Calculated properties

B5NPSb3 (Cm) / PBEsol / density of states within about 0.2 eV of the Fermi level: 0.049 states/eV per atom
D019 Co3Mo (P6_3/mmc) / PBEsol / density of states within about 0.2 eV of the Fermi level: 0.834 states/eV per atom / spin polarisation near the Fermi level: -1.32 % / largest spin moment on one atom: 0.308 μB
L12 SnNi3 (Pm-3m), uniaxial strain ∥ [001]: -1.2% / HSE06 (remark: doubtful: the average over energy may be far from the value at the Fermi level itself, and can even change the other way) / density of states within about 0.2 eV of the Fermi level: 0.359 states/eV per atom
tetragonal Al3Fe4Mn (P4/mmm), uniaxial strain ∥ [001]: +1% / r2SCAN (remark: doubtful: it relaxed to a cell whose proportions differ from the given one's by over 8%) / density of states within about 0.2 eV of the Fermi level: 0.709 states/eV per atom / spin polarisation near the Fermi level: -44.87 % / largest spin moment on one atom: 3.212 μB / orbital moment of the most magnetic element: 0.012 μB / energy relative to the unstrained cell: 8.351 meV/atom / uniaxial stress, positive in tension: 5.186 GPa